DFT results

* a shorted capacitor of wurtzite AlN (0001) between Mo-ended MoN(0001) electrodes, 8 cation planes thick, NiAs-type MoN strained to fit the film, abrupt single-domain model, at the interface that the polarization points away from: r2SCAN+rVV10 (remark: not checked against measurements) number of contacts per unit area between film N and electrode Mo atoms 20.6 per nm², closest N(film)···Mo(electrode) contact 2.19 Å, average N(film)–Mo(electrode) bond length 2.35 Å, number of contacts per unit area between film Al and electrode Mo atoms 20.6 per nm², closest Al(film)···Mo(electrode) contact 2.73 Å, average Al(film)–Mo(electrode) bond length 2.97 Å
* wurtzite-phase Al0.67Sc0.33N(0001) layer between two molybdenum (110) contacts held at the same potential, 8 cation planes thick, ordered alloy with zigzag chains of the rarer cation, bcc Mo strained to fit the film, abrupt single-domain model, with 1 N added for each outermost cation at its top interface, polarized away from the top interface, at the interface that the polarization points away from: r2SCAN+rVV10 (remark: not checked against measurements; an electrode reconstructed) number of contacts per unit area between film N and electrode Mo atoms 57.9 per nm², closest N(film)···Mo(electrode) contact 1.94 Å, average N(film)–Mo(electrode) bond length 2.09 Å, number of contacts per unit area between film Al and electrode Mo atoms 8.4 per nm², closest Al(film)···Mo(electrode) contact 2.65 Å, average Al(film)–Mo(electrode) bond length 3.07 Å
* orthorhombic (Pca2_1) Hf0.5Zr0.5O2(001) ferroelectric capacitor with Mo(110) electrodes at zero bias, 8 cation planes thick, ordered alloy, bcc Mo strained to fit the film, abrupt single-domain model, polarization counted from cubic fluorite, with 1/2 O removed and 1/2 N added for each outermost cation at its top interface, polarized toward the top interface, at the interface that the polarization points toward: r2SCAN+rVV10 (remark: not checked against measurements) number of contacts per unit area between film N and electrode Mo atoms 11.4 per nm², closest N(film)···Mo(electrode) contact 2.10 Å, average N(film)–Mo(electrode) bond length 2.17 Å, number of contacts per unit area between film O and electrode Mo atoms 5.0 per nm², closest O(film)···Mo(electrode) contact 2.16 Å, average O(film)–Mo(electrode) bond length 2.19 Å
* a shorted capacitor of wurtzite AlN (0001) between Mo(110) electrodes, 8 cation planes thick, bcc Mo strained to fit the film, abrupt single-domain model, at the interface that the polarization points away from: r2SCAN+rVV10 (remark: not checked against measurements) number of contacts per unit area between film N and electrode Mo atoms 21.6 per nm², closest N(film)···Mo(electrode) contact 2.16 Å, average N(film)–Mo(electrode) bond length 2.39 Å, number of contacts per unit area between film Al and electrode Mo atoms 21.6 per nm², closest Al(film)···Mo(electrode) contact 2.73 Å, average Al(film)–Mo(electrode) bond length 2.97 Å
* a shorted capacitor of wurtzite GaN (0001) between Mo-ended MoN(0001) electrodes, 8 cation planes thick, NiAs-type MoN strained to fit the film, single domain, at the interface that the polarization points away from: r2SCAN+rVV10 (remark: not checked against measurements; an interface reacted) number of contacts per unit area between film N and electrode Mo atoms 26.6 per nm², closest N(film)···Mo(electrode) contact 2.17 Å, average N(film)–Mo(electrode) bond length 2.40 Å, number of contacts per unit area between film Ga and electrode Mo atoms 22.8 per nm², closest Ga(film)···Mo(electrode) contact 2.80 Å, average Ga(film)–Mo(electrode) bond length 3.01 Å